First-principles data

Task: estimate the r2SCAN+rVV10 result for Tb2SiI2 in P-3m1.
Answer: electron density-of-states effective mass 1.0 m₀, conduction band effective density of states N$_{c}$ at 300 K 2.6e+19 cm^-3, energy offset of the second conduction band from the first 2.69 eV, effective mass of a hole (m*$_{h}$) 0.90 m₀, density of states effective mass of holes 1.8 m₀ and VB effective density of states at 300 K 6.3e+19 cm^-3

Q: What does DFT (r2SCAN) give for KGd$_{2}$CuS$_{4}$ in #63?
A: The electron density-of-states effective mass is 1.1 m₀, the conduction band effective density of states N$_{c}$ at 300 K is 2.9e+19 cm^-3, the CB1–CB2 separation within the CBM spin channel is 0.00 eV, the effective mass of a hole (m*$_{h}$) is 1.1 m₀, the density of states effective mass of holes is 1.6 m₀ and the VB effective density of states at 300 K is 5.1e+19 cm^-3.

Task: estimate the r2SCAN+rVV10 result for CsErGeTe3 in P21/m.
Answer: electron density-of-states effective mass 0.98 m₀, conduction band effective density of states N$_{c}$ at 300 K 2.4e+19 cm^-3, energy offset of the second conduction band from the first 0.70 eV, effective mass of a hole (m*$_{h}$) 0.97 m₀, density of states effective mass of holes 3.2 m₀ and VB effective density of states at 300 K 1.4e+20 cm^-3

Task: estimate the DFT (r2SCAN) result for BaSiF$_{6}$ in #225.
Answer: electron density-of-states effective mass 0.64 m₀, conduction band effective density of states N$_{c}$ at 300 K 1.3e+19 cm^-3, energy offset of the second conduction band from the first 1.55 eV, effective mass of a hole (m*$_{h}$) 16 m₀, density of states effective mass of holes 41 m₀ and VB effective density of states at 300 K 6.5e+21 cm^-3

Q: What does r2SCAN+rVV10 give for Cs$_{2}$Li$_{3}$GaSe$_{4}$ in #72?
A: The electron density-of-states effective mass is 0.44 m₀, the conduction band effective density of states N$_{c}$ at 300 K is 7.4e+18 cm^-3, the energy offset of the second conduction band from the first is 0.41 eV, the effective mass of a hole (m*$_{h}$) is 2.0 m₀, the density of states effective mass of holes is 2.7 m₀ and the VB effective density of states at 300 K is 1.1e+20 cm^-3.

Task: estimate the r2SCAN+rVV10 result for Cs2RbPaSe4 in P2/m.
Answer: electron density-of-states effective mass 13 m₀, conduction band effective density of states N$_{c}$ at 300 K 1.2e+21 cm^-3, energy offset of the second conduction band from the first 0.00 eV, effective mass of a hole (m*$_{h}$) 1.1 m₀, density of states effective mass of holes 1.1 m₀ and VB effective density of states at 300 K 2.8e+19 cm^-3

Task: estimate the r2SCAN+rVV10 result for C$_{16}$H$_{8}$O$_{8}$Th in #15.
Answer: electron density-of-states effective mass 1.5 m₀, conduction band effective density of states N$_{c}$ at 300 K 4.5e+19 cm^-3, energy offset of the second conduction band from the first 0.13 eV, effective mass of a hole (m*$_{h}$) 3.6 m₀, density of states effective mass of holes 4.2 m₀ and VB effective density of states at 300 K 2.1e+20 cm^-3

Task: estimate the DFT (r2SCAN) result for PuS$_{2}$O$_{9}$ in #2.
Answer: electron density-of-states effective mass 26 m₀, conduction band effective density of states N$_{c}$ at 300 K 3.4e+21 cm^-3, CB1–CB2 separation within the CBM spin channel 0.08 eV, effective mass of a hole (m*$_{h}$) 32 m₀, density of states effective mass of holes 15 m₀ and VB effective density of states at 300 K 1.4e+21 cm^-3

Task: estimate the DFT (r2SCAN) result for LuZn$_{3}$As$_{3}$ in #194.
Answer: electron density-of-states effective mass 2.8 m₀, conduction band effective density of states N$_{c}$ at 300 K 1.2e+20 cm^-3, energy offset of the second conduction band from the first 0.00 eV, effective mass of a hole (m*$_{h}$) 0.38 m₀, density of states effective mass of holes 0.64 m₀ and VB effective density of states at 300 K 1.3e+19 cm^-3

Task: estimate the r2SCAN+rVV10 result for C$_{13}$H$_{16}$S$_{5}$ in #4.
Answer: electron density-of-states effective mass 6.6 m₀, conduction band effective density of states N$_{c}$ at 300 K 4.3e+20 cm^-3, energy offset of the second conduction band from the first 0.27 eV, effective mass of a hole (m*$_{h}$) 8.6 m₀, density of states effective mass of holes 7.9 m₀ and VB effective density of states at 300 K 5.5e+20 cm^-3

Task: estimate the r2SCAN+rVV10 result for Fr2NaLuI6 in Fm-3m.
Answer: electron density-of-states effective mass 4.0 m₀, conduction band effective density of states N$_{c}$ at 300 K 2e+20 cm^-3, energy offset of the second conduction band from the first 0.00 eV, effective mass of a hole (m*$_{h}$) 1.3 m₀, density of states effective mass of holes 5.3 m₀ and VB effective density of states at 300 K 3e+20 cm^-3

Task: estimate the DFT (r2SCAN) result for GaAl$_{2}$N$_{3}$ in #9.
Answer: electron density-of-states effective mass 0.31 m₀, conduction band effective density of states N$_{c}$ at 300 K 4.3e+18 cm^-3, energy offset of the second conduction band from the first 2.23 eV, effective mass of a hole (m*$_{h}$) 1.3 m₀, density of states effective mass of holes 4.9 m₀ and VB effective density of states at 300 K 2.7e+20 cm^-3

Q: What does r2SCAN+rVV10 give for CaY2Te2Se2 in P2/m?
A: The electron density-of-states effective mass is 0.76 m₀, the conduction band effective density of states N$_{c}$ at 300 K is 1.7e+19 cm^-3, the energy offset of the second conduction band from the first is 0.39 eV, the effective mass of a hole (m*$_{h}$) is 0.65 m₀, the density of states effective mass of holes is 1.3 m₀ and the VB effective density of states at 300 K is 3.9e+19 cm^-3.

Q: What does r2SCAN+U give for K$_{2}$Fe(TeO$_{4}$)$_{2}$·2H$_{2}$O in #2?
A: The electron density-of-states effective mass is 0.64 m₀, the conduction band effective density of states N$_{c}$ at 300 K is 1.3e+19 cm^-3, the CB1–CB2 separation within the CBM spin channel is 0.96 eV, the density of states effective mass of holes is 25 m₀, the VB effective density of states at 300 K is 3.1e+21 cm^-3 and the E(VB) − E(VB−1) in the spin channel of the valence-band maximum is 1.34 eV.

Q: What does r2SCAN+rVV10 give for C$_{6}$H$_{10}$N$_{4}$O$_{4}$ in #2?
A: The electron density-of-states effective mass is 3.3 m₀, the conduction band effective density of states N$_{c}$ at 300 K is 1.5e+20 cm^-3, the energy offset of the second conduction band from the first is 0.25 eV, the effective mass of a hole (m*$_{h}$) is 11 m₀, the density of states effective mass of holes is 12 m₀ and the VB effective density of states at 300 K is 1e+21 cm^-3.

Q: What does r2SCAN+U give for CoFeCrO$_{4}$ in #91?
A: The electron density-of-states effective mass is 3.7 m₀, the conduction band effective density of states N$_{c}$ at 300 K is 1.8e+20 cm^-3, the CB1–CB2 separation within the CBM spin channel is 0.01 eV, the spin splitting between the conduction band edges is 1.11 eV, the effective mass of a hole (m*$_{h}$) is 6.6 m₀ and the density of states effective mass of holes is 4.3 m₀.

Q: What does DFT (r2SCAN) give for ZnCoON in #129?
A: The electron density-of-states effective mass is 4.3 m₀, the conduction band effective density of states N$_{c}$ at 300 K is 2.2e+20 cm^-3, the CB1–CB2 separation within the CBM spin channel is 0.00 eV, the effective mass of a hole (m*$_{h}$) is 1.3 m₀, the density of states effective mass of holes is 3.2 m₀ and the VB effective density of states at 300 K is 1.4e+20 cm^-3.

Q: What does DFT (r2SCAN) give for La$_{2}$AgCuO$_{2}$Te$_{2}$ in #115?
A: The electron density-of-states effective mass is 4.3 m₀, the conduction band effective density of states N$_{c}$ at 300 K is 2.3e+20 cm^-3, the energy offset of the second conduction band from the first is 0.04 eV, the effective mass of a hole (m*$_{h}$) is 0.55 m₀, the density of states effective mass of holes is 1.7 m₀ and the VB effective density of states at 300 K is 5.4e+19 cm^-3.

Q: What does DFT (r2SCAN) give for LiCuNpS$_{3}$ in #63?
A: The electron density-of-states effective mass is 11 m₀, the conduction band effective density of states N$_{c}$ at 300 K is 9.2e+20 cm^-3, the CB1–CB2 separation within the CBM spin channel is 0.01 eV, the effective mass of a hole (m*$_{h}$) is 4.8 m₀, the density of states effective mass of holes is 6.7 m₀ and the VB effective density of states at 300 K is 4.4e+20 cm^-3.

Q: What does r2SCAN+U give for Tl$_{3}$CaNi$_{2}$F$_{9}$ in #164?
A: The electron density-of-states effective mass is 1.4 m₀, the conduction band effective density of states N$_{c}$ at 300 K is 4.2e+19 cm^-3, the CB1–CB2 separation within the CBM spin channel is 0.44 eV, the effective mass of a hole (m*$_{h}$) is 3.2 m₀, the density of states effective mass of holes is 7.8 m₀ and the VB effective density of states at 300 K is 5.5e+20 cm^-3.

Task: estimate the DFT (r2SCAN) result for AgMg2WO6 in P21/c.
Answer: electron density-of-states effective mass 6.6 m₀, conduction band effective density of states N$_{c}$ at 300 K 4.3e+20 cm^-3, CB1–CB2 separation within the CBM spin channel 0.00 eV, effective mass of a hole (m*$_{h}$) 6.5 m₀, density of states effective mass of holes 13 m₀ and VB effective density of states at 300 K 1.2e+21 cm^-3

Q: What does DFT (r2SCAN) give for Zn$_{8}$O$_{2}$(BO$_{3}$)$_{3}$(OH)$_{3}$ in #155?
A: The electron density-of-states effective mass is 0.44 m₀, the conduction band effective density of states N$_{c}$ at 300 K is 7.3e+18 cm^-3, the energy offset of the second conduction band from the first is 2.73 eV, the effective mass of a hole (m*$_{h}$) is 10 m₀, the density of states effective mass of holes is 13 m₀ and the VB effective density of states at 300 K is 1.2e+21 cm^-3.

Task: estimate the DFT (r2SCAN) result for LiAs in #14.
Answer: electron density-of-states effective mass 0.98 m₀, conduction band effective density of states N$_{c}$ at 300 K 2.4e+19 cm^-3, energy offset of the second conduction band from the first 0.42 eV, effective mass of a hole (m*$_{h}$) 0.49 m₀, density of states effective mass of holes 1.3 m₀ and VB effective density of states at 300 K 3.7e+19 cm^-3

Q: What does r2SCAN+rVV10 give for C6H6BrCdNO3 in P-1?
A: The electron density-of-states effective mass is 5.8 m₀, the conduction band effective density of states N$_{c}$ at 300 K is 3.5e+20 cm^-3, the energy offset of the second conduction band from the first is 0.24 eV, the effective mass of a hole (m*$_{h}$) is 5.3 m₀, the density of states effective mass of holes is 7.2 m₀ and the VB effective density of states at 300 K is 4.8e+20 cm^-3.

Q: What does r2SCAN+rVV10 give for RbNaReBr$_{6}$ in #163?
A: The electron density-of-states effective mass is 7.5 m₀, the conduction band effective density of states N$_{c}$ at 300 K is 5.2e+20 cm^-3, the CB1–CB2 separation within the CBM spin channel is 0.00 eV, the effective mass of a hole (m*$_{h}$) is 7.5 m₀, the density of states effective mass of holes is 6.4 m₀ and the VB effective density of states at 300 K is 4.1e+20 cm^-3.

Task: estimate the r2SCAN+rVV10 result for CsCl$_{4}$ in #14.
Answer: electron density-of-states effective mass 28 m₀, conduction band effective density of states N$_{c}$ at 300 K 3.7e+21 cm^-3, energy offset of the second conduction band from the first 0.00 eV, effective mass of a hole (m*$_{h}$) 11 m₀, density of states effective mass of holes 13 m₀ and VB effective density of states at 300 K 1.1e+21 cm^-3

Task: estimate the r2SCAN+U+rVV10 result for NaTl$_{2}$TiCl$_{6}$ in #2.
Answer: electron density-of-states effective mass 6.3 m₀, conduction band effective density of states N$_{c}$ at 300 K 3.9e+20 cm^-3, CB1–CB2 separation within the CBM spin channel 0.02 eV, effective mass of a hole (m*$_{h}$) 6.9 m₀, density of states effective mass of holes 5.5 m₀ and VB effective density of states at 300 K 3.2e+20 cm^-3

Task: estimate the DFT (r2SCAN) result for La$_{3}$Bi$_{5}$O$_{12}$ in #217.
Answer: electron density-of-states effective mass 8.2 m₀, conduction band effective density of states N$_{c}$ at 300 K 5.9e+20 cm^-3, energy offset of the second conduction band from the first 0.02 eV, effective mass of a hole (m*$_{h}$) 6.6 m₀, density of states effective mass of holes 12 m₀ and VB effective density of states at 300 K 1e+21 cm^-3

Q: What does DFT (r2SCAN) give for Dy$_{3}$CuGeS$_{7}$ in #173?
A: The electron density-of-states effective mass is 1.3 m₀, the conduction band effective density of states N$_{c}$ at 300 K is 3.6e+19 cm^-3, the energy offset of the second conduction band from the first is 0.39 eV, the effective mass of a hole (m*$_{h}$) is 1.2 m₀, the density of states effective mass of holes is 2.0 m₀ and the VB effective density of states at 300 K is 7.2e+19 cm^-3.

Q: What does r2SCAN+rVV10 give for MgSO$_{4}$·5H$_{2}$O in #2?
A: The electron density-of-states effective mass is 0.51 m₀, the conduction band effective density of states N$_{c}$ at 300 K is 9.2e+18 cm^-3, the energy offset of the second conduction band from the first is 1.46 eV, the effective mass of a hole (m*$_{h}$) is 48 m₀, the density of states effective mass of holes is 20 m₀ and the VB effective density of states at 300 K is 2.2e+21 cm^-3.

Task: estimate the DFT (r2SCAN) result for KBe$_{2}$F$_{5}$ in #5.
Answer: electron density-of-states effective mass 0.62 m₀, conduction band effective density of states N$_{c}$ at 300 K 1.2e+19 cm^-3, energy offset of the second conduction band from the first 3.51 eV, effective mass of a hole (m*$_{h}$) 9.6 m₀, density of states effective mass of holes 17 m₀ and VB effective density of states at 300 K 1.7e+21 cm^-3

Task: estimate the DFT (r2SCAN) result for BaGaSbO$_{5}$ in #15.
Answer: electron density-of-states effective mass 0.34 m₀, conduction band effective density of states N$_{c}$ at 300 K 5e+18 cm^-3, energy offset of the second conduction band from the first 2.92 eV, effective mass of a hole (m*$_{h}$) 3.6 m₀, density of states effective mass of holes 6.1 m₀ and VB effective density of states at 300 K 3.8e+20 cm^-3